Relaxed structures from a DFT study of these cases:
- the sublimation In2(hmds)4Cl2(s) → In2(hmds)4Cl2(g); molecular crystal
- the sublimation 1/2 In2(hmds)4Cl2(s) → InC12ClH36N2Si4(g); molecular crystal
- solid In2(hmds)4Cl2; molecular crystal
- gaseous In2(hmds)4Cl2
- gaseous InC12ClH36N2Si4, the monomer of In2(hmds)4Cl2

They can include metastable forms, forms that only their symmetry keeps from distorting, and reference structures, such as a clean host or a free molecule. Many lattices were held, and may come from another functional.

The crystal (InC12ClH36N2Si4), relaxed in rev-vdW-DF2 with the lattice free:
{"group": "P-1", "cell": {"a": 8.893, "b": 11.841, "c": 23.376, "alpha": 94.61, "beta": 96.7, "gamma": 111.18}, "sites": [["C", "2i", 0.001, 0.7779, 0.6312], ["C", "2i", 0.0274, 0.1538, 0.1427], ["C", "2i", 0.0779, 0.0569, 0.7851], ["C", "2i", 0.0791, 0.5599, 0.7414], ["C", "2i", 0.0792, 0.5697, 0.3805], ["C", "2i", 0.0949, 0.0397, 0.6089], ["C", "2i", 0.1122, 0.7588, 0.0553], ["C", "2i", 0.1265, 0.7335, 0.1839], ["C", "2i", 0.1301, 0.8525, 0.5187], ["C", "2i", 0.1475, 0.1027, 0.9184], ["C", "2i", 0.1714, 0.3563, 0.6868], ["C", "2i", 0.1881, 0.6245, 0.9025], ["C", "2i", 0.2213, 0.4566, 0.5283], ["C", "2i", 0.2697, 0.4533, 0.0968], ["C", "2i", 0.2842, 0.9359, 0.347], ["C", "2i", 0.3682, 0.4219, 0.8532], ["C", "2i", 0.3864, 0.461, 0.2245], ["C", "2i", 0.4365, 0.853, 0.1328], ["C", "2i", 0.4525, 0.8756, 0.9398], ["C", "2i", 0.4779, 0.5104, 0.3851], ["C", "2i", 0.4851, 0.6558, 0.9898], ["C", "2i", 0.4953, 0.1854, 0.6976], ["C", "2i", 0.4984, 0.7077, 0.5606], ["C", "2i", 0.4998, 0.8634, 0.4331], ["Cl", "2i", 0.3397, 0.1918, 0.2781], ["Cl", "2i", 0.3453, 0.86, 0.7788], ["H", "2i", 0.0041, 0.8046, 0.6779], ["H", "2i", 0.0058, 0.8362, 0.4969], ["H", "2i", 0.0066, 0.2912, 0.8203], ["H", "2i", 0.0095, 0.9968, 0.2537], ["H", "2i", 0.0183, 0.512, 0.2423], ["H", "2i", 0.02, 0.6909, 0.626], ["H", "2i", 0.0218, 0.2795, 0.9486], ["H", "2i", 0.0297, 0.9838, 0.4147], ["H", "2i", 0.038, 0.6363, 0.7361], ["H", "2i", 0.0718, 0.2914, 0.7056], ["H", "2i", 0.0732, 0.1864, 0.1028], ["H", "2i", 0.0746, 0.6319, 0.4174], ["H", "2i", 0.0935, 0.0664, 0.655], ["H", "2i", 0.0946, 0.8414, 0.8584], ["H", "2i", 0.0976, 0.0866, 0.9593], ["H", "2i", 0.1043, 0.1543, 0.7818], ["H", "2i", 0.1053, 0.2193, 0.1804], ["H", "2i", 0.1155, 0.4984, 0.3983], ["H", "2i", 0.1238, 0.2408, 0.3909], ["H", "2i", 0.1292, 0.6445, 0.9389], ["H", "2i", 0.131, 0.4944, 0.5113], ["H", "2i", 0.1368, 0.6529, 0.8635], ["H", "2i", 0.1443, 0.8202, 0.0217], ["H", "2i", 0.1481, 0.6478, 0.1758], ["H", "2i", 0.1498, 0.3878, 0.1027], ["H", "2i", 0.151, 0.6818, 0.0449], ["H", "2i", 0.1521, 0.7671, 0.5107], ["H", "2i", 0.1531, 0.5247, 0.8946], ["H", "2i", 0.1543, 0.3676, 0.542], ["H", "2i", 0.1753, 0.1203, 0.5919], ["H", "2i", 0.1775, 0.6226, 0.3573], ["H", "2i", 0.1802, 0.7744, 0.2292], ["H", "2i", 0.1833, 0.307, 0.6467], ["H", "2i", 0.188, 0.5925, 0.7752], ["H", "2i", 0.1913, 0.2013, 0.9154], ["H", "2i", 0.1917, 0.8486, 0.3542], ["H", "2i", 0.1925, 0.0412, 0.7837], ["H", "2i", 0.217, 0.9224, 0.4976], ["H", "2i", 0.2515, 0.952, 0.3024], ["H", "2i", 0.2549, 0.0764, 0.9206], ["H", "2i", 0.2639, 0.4254, 0.8239], ["H", "2i", 0.2643, 0.3969, 0.2293], ["H", "2i", 0.266, 0.5455, 0.1041], ["H", "2i", 0.2736, 0.0086, 0.377], ["H", "2i", 0.2826, 0.4391, 0.4921], ["H", "2i", 0.2847, 0.4368, 0.0512], ["H", "2i", 0.2853, 0.3806, 0.7176], ["H", "2i", 0.3358, 0.4157, 0.8972], ["H", "2i", 0.3745, 0.4474, 0.3531], ["H", "2i", 0.3795, 0.2002, 0.6905], ["H", "2i", 0.3816, 0.3013, 0.9972], ["H", "2i", 0.3842, 0.1468, 0.5521], ["H", "2i", 0.3853, 0.3368, 0.8388], ["H", "2i", 0.3869, 0.5542, 0.2331], ["H", "2i", 0.3933, 0.8864, 0.9777], ["H", "2i", 0.3976, 0.2302, 0.4072], ["H", "2i", 0.3985, 0.9122, 0.9045], ["H", "2i", 0.4019, 0.7722, 0.4288], ["H", "2i", 0.4039, 0.7251, 0.2996], ["H", "2i", 0.4166, 0.0665, 0.0483], ["H", "2i", 0.4252, 0.76, 0.5448], ["H", "2i", 0.4274, 0.5379, 0.4224], ["H", "2i", 0.4275, 0.6795, 0.0258], ["H", "2i", 0.4383, 0.7601, 0.1319], ["H", "2i", 0.4487, 0.3174, 0.4766], ["H", "2i", 0.4499, 0.556, 0.9843], ["H", "2i", 0.4632, 0.4069, 0.635], ["H", "2i", 0.4753, 0.451, 0.2586], ["H", "2i", 0.4782, 0.9218, 0.4678], ["H", "2i", 0.4806, 0.0913, 0.8281], ["H", "2i", 0.4868, 0.8901, 0.0945], ["H", "2i", 0.4958, 0.8476, 0.2598], ["In", "2i", 0.3717, 0.7872, 0.6743], ["In", "2i", 0.3833, 0.1493, 0.1717], ["N", "2i", 0.1979, 0.9804, 0.1443], ["N", "2i", 0.2774, 0.6018, 0.6447], ["N", "2i", 0.3509, 0.9303, 0.6336], ["N", "2i", 0.4743, 0.3074, 0.1339], ["Si", "2i", 0.006, 0.9905, 0.1465], ["Si", "2i", 0.1191, 0.4929, 0.672], ["Si", "2i", 0.1528, 0.9024, 0.5988], ["Si", "2i", 0.2184, 0.8393, 0.1304], ["Si", "2i", 0.3759, 0.5639, 0.5897], ["Si", "2i", 0.4153, 0.7088, 0.9217], ["Si", "2i", 0.4395, 0.4425, 0.1498], ["Si", "2i", 0.4914, 0.9265, 0.3617]]}

A free molecule (24 C, 2 Cl, 72 H, 2 In, 4 N and 8 Si atoms), relaxed in rev-vdW-DF2:
112
pbc="F F F"
H -1.426 -3.761 -0.469
H -0.298 -4.357 0.771
H -1.074 -5.488 -0.371
H 1.024 -4.515 -3.949
H -0.57 -3.876 -3.473
H -0.228 -5.614 -3.315
H 2.382 -5.626 0.025
H 2.964 -5.675 -1.66
H 1.563 -6.652 -1.176
H 4.296 -4.257 -0.102
H 3.733 -2.974 0.995
H 5.225 -2.75 0.051
H 3.484 -2.417 -3.872
H 3.773 -4.033 -3.188
H 5.031 -2.784 -3.069
H 3.2 -0.06 -0.334
H 3.156 0.063 -2.107
H 4.669 -0.365 -1.285
H -4.471 -0.322 -3.829
H -4.306 0.695 -2.377
H -5.514 -0.612 -2.423
H -3.174 -0.501 0.312
H -2.968 -2.26 0.44
H -4.574 -1.583 0.112
H -3.066 -4.05 -2.136
H -3.736 -3.374 -3.636
H -4.768 -3.533 -2.195
H 1.013 -1.844 -4.166
H 1.252 -0.137 -3.689
H 0.89 -0.541 -5.368
H -3.158 -1.613 -5.331
H -1.785 -2.745 -5.29
H -1.753 -1.338 -6.381
H -1.1 1.827 -3.656
H -2.703 1.379 -4.28
H -1.314 1.47 -5.39
H -2.96 -0.729 3.035
H -4.39 0.328 3.014
H -3.671 -0.158 4.568
H -4.056 3.392 3.918
H -2.455 3.928 4.484
H -3.394 2.749 5.434
H -0.026 1.988 4.554
H -0.251 0.261 4.147
H -1.064 0.947 5.553
H -1.846 5.262 1.041
H -3.137 5.026 2.243
H -3.551 5.347 0.543
H -2.305 1.721 -1.301
H -1.416 3.258 -1.245
H -3.152 3.256 -1.604
H -5.045 2.485 1.984
H -4.719 1.302 0.693
H -5.264 2.947 0.285
H 2.441 -1.39 2.078
H 1.535 -1.148 3.587
H 3.261 -1.549 3.65
H 4.866 0.512 1.419
H 5.433 0.21 3.08
H 5.26 1.876 2.494
H 2.082 1.294 5.38
H 3.402 2.429 5.018
H 3.772 0.753 5.482
H 4.315 3.935 3.267
H 2.728 4.562 3.775
H 3.667 5.408 2.519
H 3.192 2.764 -0.762
H 4.618 2.799 0.298
H 3.925 4.323 -0.305
H 0.282 4.525 1.848
H 0.491 3.998 0.151
H 1.329 5.434 0.736
Cl -0.379 -1.135 1.317
Cl 0.634 1.201 -1.074
N 1.528 -2.716 -1.288
N -1.628 -1.162 -2.449
N -1.794 2.084 1.897
N 2.004 1.859 2.131
C -0.619 -4.488 -0.275
C 0.211 -4.608 -3.21
C 2.064 -5.681 -1.027
C 4.204 -3.168 0.018
C 3.942 -2.957 -3.028
C 3.575 -0.511 -1.266
C -4.491 -0.332 -2.729
C -3.498 -1.466 -0.108
C -3.749 -3.285 -2.539
C 0.656 -0.815 -4.325
C -2.061 -1.682 -5.379
C -1.625 1.177 -4.373
C -3.437 0.132 3.529
C -3.129 3.059 4.41
C -0.761 1.169 4.515
C -2.841 4.82 1.203
C -2.371 2.775 -0.99
C -4.628 2.364 0.973
C 2.503 -0.972 3.094
C 4.808 0.873 2.458
C 3.073 1.385 4.909
C 3.391 4.414 2.909
C 3.674 3.313 0.061
C 1.012 4.418 1.029
Si 0.84 -4.318 -1.458
Si 3.237 -2.356 -1.384
Si -3.266 -1.552 -1.973
Si -1.207 -0.632 -4.067
Si -2.295 1.627 3.515
Si -2.848 2.975 0.816
Si 3.036 0.831 3.108
Si 2.533 3.428 1.552
In 0.029 -1.291 -1.213
In 0.105 1.4 1.459

A free molecule (24 C, 2 Cl, 72 H, 2 In, 4 N and 8 Si atoms), relaxed in rev-vdW-DF2:
112
pbc="F F F"
H 2.395 -5.63 -0.034
H 2.978 -5.656 -1.72
H 1.579 -6.642 -1.249
H -1.414 -3.762 -0.503
H -0.284 -4.371 0.729
H -1.061 -5.49 -0.424
H 1.032 -4.481 -3.995
H -0.56 -3.842 -3.512
H -0.222 -5.582 -3.369
H 3.506 -2.366 -3.885
H 3.786 -3.994 -3.226
H 5.048 -2.75 -3.081
H 3.205 -0.062 -0.315
H 3.164 0.086 -2.087
H 4.676 -0.353 -1.269
H 4.319 -4.259 -0.15
H 3.718 -3.016 0.971
H 5.22 -2.742 0.057
H -4.462 -0.291 -3.833
H -4.3 0.714 -2.372
H -5.504 -0.596 -2.429
H -3.151 -0.505 0.306
H -2.95 -2.266 0.417
H -4.555 -1.581 0.102
H -3.055 -4.032 -2.172
H -3.723 -3.343 -3.666
H -4.756 -3.513 -2.228
H 1.024 -1.804 -4.186
H 1.263 -0.102 -3.69
H 0.903 -0.487 -5.373
H -3.147 -1.56 -5.349
H -1.774 -2.694 -5.318
H -1.742 -1.276 -6.396
H -1.087 1.862 -3.64
H -2.692 1.421 -4.263
H -1.306 1.522 -5.376
H -2.953 -0.791 3.021
H -4.389 0.257 3.01
H -3.668 -0.241 4.559
H -4.073 3.315 3.948
H -2.477 3.85 4.526
H -3.412 2.654 5.457
H -0.036 1.927 4.569
H -0.251 0.203 4.144
H -1.068 0.87 5.557
H -3.588 5.31 0.603
H -1.88 5.234 1.092
H -3.162 4.971 2.297
H -2.304 1.719 -1.29
H -1.428 3.263 -1.21
H -3.163 3.252 -1.574
H -5.057 2.422 2.002
H -4.723 1.256 0.698
H -5.278 2.902 0.309
H 2.479 -1.381 2.059
H 1.565 -1.17 3.567
H 3.296 -1.549 3.632
H 4.877 0.561 1.427
H 5.446 0.249 3.084
H 5.25 1.919 2.517
H 2.078 1.253 5.394
H 3.374 2.42 5.043
H 3.78 0.747 5.49
H 4.276 3.952 3.308
H 2.681 4.561 3.813
H 3.617 5.424 2.566
H 3.185 2.786 -0.73
H 4.608 2.855 0.333
H 3.881 4.362 -0.274
H 0.244 4.508 1.88
H 0.461 3.992 0.181
H 1.282 5.434 0.775
Cl -0.355 -1.156 1.308
Cl 0.638 1.211 -1.062
N 1.537 -2.706 -1.316
N -1.617 -1.14 -2.462
N -1.804 2.042 1.914
N 1.996 1.859 2.15
C 2.078 -5.672 -1.087
C -0.606 -4.49 -0.318
C 0.22 -4.578 -3.256
C 3.959 -2.92 -3.047
C 3.582 -0.5 -1.254
C 4.207 -3.175 -0.003
C -4.482 -0.311 -2.732
C -3.481 -1.465 -0.122
C -3.737 -3.263 -2.568
C 0.667 -0.773 -4.334
C -2.049 -1.63 -5.397
C -1.615 1.219 -4.361
C -3.436 0.062 3.524
C -3.146 2.98 4.438
C -0.766 1.104 4.521
C -2.87 4.781 1.253
C -2.381 2.768 -0.965
C -4.638 2.315 0.99
C 2.532 -0.975 3.08
C 4.812 0.91 2.47
C 3.066 1.37 4.924
C 3.349 4.424 2.948
C 3.653 3.347 0.093
C 0.976 4.414 1.062
Si 0.851 -4.307 -1.502
Si 3.246 -2.344 -1.398
Si -3.254 -1.535 -1.988
Si -1.196 -0.593 -4.074
Si -2.303 1.563 3.526
Si -2.863 2.941 0.842
Si 3.041 0.834 3.117
Si 2.507 3.438 1.582
In 0.039 -1.281 -1.226
In 0.103 1.381 1.473

A free molecule (12 C, 1 Cl, 36 H, 1 In, 2 N and 4 Si atoms), relaxed in rev-vdW-DF2:
56
pbc="F F F"
H -2.257 0.103 0.099
H -2.353 0.58 1.819
H -3.457 -0.645 1.17
H -0.846 -3.956 0.683
H -1.281 -2.819 -0.613
H -2.54 -3.453 0.473
H -1.551 -1.342 4.058
H -1.006 -3.002 3.722
H -2.692 -2.544 3.405
H 1.117 -1.464 4.658
H 2.075 -0.073 4.092
H 2.889 -1.596 4.532
H 1.665 -4.001 1.189
H 0.837 -4.031 2.766
H 2.61 -4.064 2.695
H 3.52 -0.162 1.303
H 3.322 -1.615 0.275
H 4.255 -1.697 1.784
H 1.154 4.059 -2.697
H 1.546 4.211 -0.966
H 0.373 5.324 -1.716
H -0.597 3.503 1.221
H -2.199 2.898 0.695
H -1.728 4.585 0.398
H -2.898 2.592 -2.253
H -1.743 2.996 -3.548
H -2.419 4.283 -2.53
H 0.911 -1.641 -1.261
H 2.275 -0.669 -1.887
H 1.37 -1.74 -2.972
H -2.285 0.377 -3.386
H -2.017 -0.95 -2.234
H -1.444 -1.1 -3.912
H 1.826 1.655 -3.821
H 0.204 2.085 -4.414
H 0.948 0.551 -4.91
Cl 2.026 2.315 1.749
N 0.41 -1.048 1.51
N -0.072 1.435 -1.218
In 0.664 0.758 0.573
C -2.419 -0.274 1.123
C -1.495 -3.103 0.43
C -1.65 -2.187 3.358
C 1.99 -1.171 4.054
C 1.71 -3.633 2.226
C 3.362 -1.253 1.315
C 0.731 4.281 -1.705
C -1.353 3.549 0.42
C -2.051 3.243 -2.521
C 1.264 -1.047 -2.12
C -1.566 -0.396 -3.073
C 0.831 1.25 -4.065
Si -1.227 -1.655 1.602
Si 1.821 -1.753 2.276
Si -0.653 3.088 -1.267
Si 0.09 0.355 -2.584

A free molecule (12 C, 1 Cl, 36 H, 1 In, 2 N and 4 Si atoms), relaxed in rev-vdW-DF2:
56
pbc="F F F"
H -0.032 4.522 0.695
H -0.714 4.369 2.334
H -1.613 5.253 1.076
H -2.786 1.986 -1.425
H -1.365 3.034 -1.729
H -2.914 3.751 -1.263
H -3.269 2.493 2.786
H -3.961 1.668 1.367
H -4.071 3.438 1.515
H 1.908 0.196 2.341
H 1.061 -1.196 1.604
H 1.157 -1.038 3.369
H -1.373 2.298 4.094
H 0.389 2.371 3.856
H -0.323 1.114 4.899
H -2.07 -1.417 1.94
H -2.965 -0.174 2.843
H -1.854 -1.267 3.701
H 0.766 -3.371 -3.46
H -0.176 -1.994 -4.079
H -1.006 -3.465 -3.511
H -1.981 -0.324 -2.265
H -2.107 -0.653 -0.513
H -2.766 -1.806 -1.69
H -0.461 -3.058 0.702
H 0.572 -4.057 -0.345
H -1.198 -4.128 -0.515
H 3.634 -0.486 0.539
H 3.591 0.901 -0.594
H 4.845 -0.337 -0.752
H 2.591 -3.693 -2.078
H 3.026 -3.321 -0.391
H 4.234 -3.15 -1.686
H 2.808 0.384 -3.592
H 2.468 -1.268 -4.165
H 4.125 -0.812 -3.698
Cl 1.545 2.731 -1.612
N -0.766 1.399 1.003
N 1.019 -0.951 -1.268
In 0.503 0.888 -0.525
C -0.967 4.379 1.262
C -2.25 2.888 -1.087
C -3.418 2.568 1.698
C 1.031 -0.468 2.433
C -0.467 1.686 3.967
C -1.998 -0.694 2.769
C -0.157 -2.789 -3.316
C -1.927 -1.116 -1.498
C -0.348 -3.452 -0.321
C 3.78 -0.182 -0.51
C 3.168 -3.009 -1.437
C 3.06 -0.679 -3.447
Si -1.81 2.783 0.741
Si -0.579 0.513 2.499
Si -0.296 -2.059 -1.586
Si 2.706 -1.198 -1.677
